Computed values

Compound & Space group & Case & Functional & Remark & Result \\
\hline
reaction Co(iPr-dad)* → Co* + iPr-dad* on Al/Co-terminated CoAl(110) & - & iPr-dad: 1,4-diisopropyl-1,4-diazabutadiene & rev-vdW-DF2 & this method missed its lab check; the program warned about an electronic state; DFT didn't follow the whole path & forward activation barrier from the adsorbed reactant 0.96 eV \\
aqueous [Ga(SO3)(H2O)5]⁺ & - & octahedral, singlet, ligand bound by 1 O; ligand, in any protonation state: sulfite & ωB97M-V/SMD//B3LYP-D4 with no outer waters & - & highest occupied orbital eigenvalue εH -9.291 eV; lowest unoccupied MO energy (orbital may be spatially diffuse) 0.331 eV; ΔE_solv (continuum model) -539.4 kJ/mol; dipole moment about the center of mass 25.90 D \\
clean rutile-type SnO₂(110) & - & etch step CH3F(g) → CH3 (on 1 O) + F (on 1 Sn) (CH3F breaking its C-F bond), lateral cell size: 1.29 nm² & RPBE//r2SCAN+rVV10 & not checked against measurements; sensitive to the slab's thickness & energy of adsorption before reaction (negative = favourable) -0.17 eV; E_rxn (product minus isolated reactants) -1.28 eV \\
gaseous Ru(dmpd)2⁺ & - & doublet, cation of: bis(2,4-dimethylpentadienyl)ruthenium & ωB97X-D3(BJ) & - & zero-point energy correction 8.874 eV \\
wurtzite CoO(0001) with 5.7 bridging OH per nm² (a model of cobalt's native oxide) & - & tetrakis(dimethylamido)hafnium adsorbed on a full inhibitor layer of aniline (bound by aniline + OH* → C6H6N* + H2O; 3.6 per nm²), 1.40 nm² cell & r2SCAN+rVV10 & - & shortest intermolecular H···H contact (molecule to inhibitor) 2.21 angstrom; h(Hf) of the precursor above the uppermost heavy atom of the unperturbed layer 1.6 angstrom; total Bader charge of the adsorbed molecule 0.00 e \\
CF₃COOH adsorbed on the α-cristobalite SiO₂ (101) surface with 2.4 OSiMe3 nm⁻² and 2.4 OH nm⁻² & - & adsorbed without dissociation, 0.61/nm² & rev-vdW-DF2//r2SCAN+rVV10 & not checked against measurements; distant slab atoms move, so it may depend on the cell's size; one of several forms of this termination; at best metastable, as a reacted form is lower in r2SCAN+rVV10 & energy of adsorption, negative when adsorption is favorable -0.79 eV \\
4H-SiC(112̄0) with H on all other sites & - & reaction NH3(g) → NH2* + H* (dissociative adsorption; NH2 goes to the Si atom and H to the C atom) at two bonded surface atoms (bare Si and bare C), 1.07 nm² simulation cell & HSE06-D3(BJ)//r2SCAN+rVV10 & not checked against measurements & ΔE_ads before reaction (negative if bound) -1.60 eV; energy change on going from the separated reactants to the product -3.49 eV \\
cyclo[CH(O)CHCH₂CHCHCH]* → cyclo[CCH(O)CHCHCHCH₂]* + H* on Rh(211) & - & - & harmonic transition-state theory on r2SCAN+rVV10//rev-vdW-DF2 & the same calculation in rev-vdW-DF2 missed its lab check on barriers; the slab's lower magnetic state isn't used & log10(k1/s⁻¹), forward step, T = 200 °C 11.1; log10(k1/s⁻¹), forward step, T = 300 °C 11.4; log10(k1/s⁻¹), forward step, T = 400 °C 11.6; log₁₀(k_−1/s⁻¹), reverse step, per site with θ = 1 for each reacting adsorbate, T = 300 °C 5.5 \\
C & Fd3̄m & Ge diffusing interstitially, path: the lowest for long-range travel, charge +2 & r2SCAN meta-GGA & a rival form or path lies close; this method missed its lab check & migration volume (positive if pressure raises the barrier) -0.6 Å^3; dE_m/dε for in-plane biaxial strain, (001) plane (ε > 0 in tension, min. over orientations) 9 meV/%; highest slope of migration energy vs. tensile biaxial strain in the (001) plane among hop orientations 67 meV/%; minimum strain derivative of the migration barrier over orientations, uniaxial stress along [110] (tensile strain positive) -356 meV/%; upper limit over orientations of the slope of hopping barrier versus tensile strain, uniaxial loading along [110] 372 meV/% \\
hydroxyl-covered α-Al₂O₃(0001) surface bearing 15.3 bridging OH groups nm⁻² & - & reaction O-MoCl4* + H2O → O-MoCl3(OH)* + HCl (co-reactant's ligand exchange; following O-H* + MoCl5 → O-MoCl4* + HCl; the grafted Mo is bonded to one O of the surface), 1.37 nm² simulation cell & transition-state theory on HSE06-D3(BJ)//r2SCAN+rVV10 & r2SCAN+rVV10 missed its lab check on barriers; the products lie above the transition state & log10 of the number of barrier crossings per second per free site from the gas at 1 Torr, 100 °C -1.2; log10 of the number of barrier crossings per second per free site from the gas at 1 Torr, 200 °C -0.5; log10 of the number of barrier crossings per second per free site from the gas at 1 Torr, 300 °C -0.1; log10 of the number of barrier crossings per second per free site from the gas at 1 Torr, 400 °C 0.2; common logarithm of the rate constant in s⁻¹ for the adsorbed reactant to cross the barrier at 100 °C 0.7; common logarithm of the rate constant in s⁻¹ for the adsorbed reactant to cross the barrier at 200 °C 3.1 \\
monoclinic P21/c Hf₀.₅Zr₀.₅O₂ with 3.12% cation-site Ba doping and 1.56% of O sites vacant for charge compensation & - & epitaxially strained to the (111) plane of the polar phase at 0% biaxial strain, in its own lowest-energy orientation, single Zr₁₆Hf₁₅BaO₆₃ SQS & r2SCAN+rVV10 & the monoclinic phase is strongly distorted & mass density 7.694 g/cm³; effective frequency of the polar phonons 273 cm^-1 \\
the reaction CNH* → CN* + H* on Si-terminated MnP-type RhSi(011) (axes b < a < c) & - & - & r2SCAN+rVV10//rev-vdW-DF2 & the same calculation in rev-vdW-DF2 missed its lab check & forward activation barrier from the adsorbed reactant 0.89 eV \\